Simulation summary

Task: estimate the RPBE result for YZnPb (Imma) (remark: doubtful: it includes the strain energy of another functional's geometry).
Answer: energy of formation -0.2 eV per atom

Q: What does GGA-PBE give for SnSrTi2O6 (P4mm) (remark: doubtful: it includes the strain energy of another functional's geometry)?
A: The energy of formation is -2.6 eV per atom.